First-principles data

Al<sub>2</sub>PtBa in R-3m
functional: r2SCAN-L
volume: 25 Å³/atom